compound  case  method  remark  log10 surface mass diffusivity δD [cm³/s], stoichiometric crystal, [11-1] direction, 100 °C  log10 surface mass diffusivity δD [cm³/s], stoichiometric crystal, [11-1] direction, 300 °C  log10 surface mass diffusivity δD [cm³/s], stoichiometric crystal, [11-1] direction, 400 °C
the W adatom on Si-terminated C11b WSi2(112)  top atoms shifted to the lowest form found in the cut's own cell  r2SCAN + transition-state theory with r2SCAN vibrations  this method missed its lab check on pure metals' adatoms; its lowest form is W on Si's site plus Si adatom; a lower path may exist; may depend on the cell's size; uses lower magnetic states in which it wasn't relaxed; this form of the face wouldn't be stable in equilibrium; may not be converged with the cell's size  -62.7  -43.4  -38.1